rev-vdW-DF2 run on reaction Ru(acac)2(CO)2* → Ru(acac)2(CO)* + CO* on Ru(10-15) precovered with 5.9 CO per nm², 1.69 nm² cell, acac: acetylacetonate finished: Ru-C distance in the transition state (breaking bond) = 2.64 Å, magnitude of the transition state's imaginary frequency (rigid slab) = 46 cm-1, net Bader charge on the adsorbate in the transition state = -0.37 e, zero-point correction to the forward barrier = -0.01 eV